First-principles data

C₂OPb₃Zr₆ (P6₃/mcm) by r2SCAN meta-GGA => magnetic moment per atom 0.00 μB per atom
O₆Sn₂Zr (Pbcn) by r2SCAN meta-GGA => magnetic moment per atom 0.00 μB per atom
RhIr2S4 (Fd-3m) by r2SCAN meta-GGA => magnetic moment per atom 0.00 μB per atom
B₂Fe₂Mn (Cmmm) by r2SCAN meta-GGA => magnetic moment per atom 1.39 μB per atom